DFT results

formula, space group, case, method, remark, result
MnNi6Zn, P-6m2, "neutral zinc antisite on the nickel site (Zn_Ni) (site 1 of 2), 24-atom host supercell", GGA-PBEsol, -, "avg. 1NN radial relaxation around the defect (+ outward, − inward) 0.020 Å; greatest distance moved by any host atom 0.049 Å"
HfV8W3, P3m1, "neutral vacant tungsten site (Va_W) (next to 3 Hf, 12 V and 1 W), 36-atom host supercell", r²SCAN, -, "avg. 1NN radial relaxation around the defect (+ outward, − inward) 0.034 Å; greatest distance moved by any host atom 0.118 Å"
Y2RuCo, -, "(110) film, with a thickness of about 7 Å", DFT-LDA, -, magnetization M 0.19 μ_B/atom
BaGe6, P2_1/m, "neutral boron interstitial (B_i), 28-atom host supercell", r²SCAN, "doubtful: the average over energy may be far from the value at the Fermi level itself, and can even change the other way", density of states N(E) averaged over approximately EF ± 0.4 eV 0.304 states/eV per atom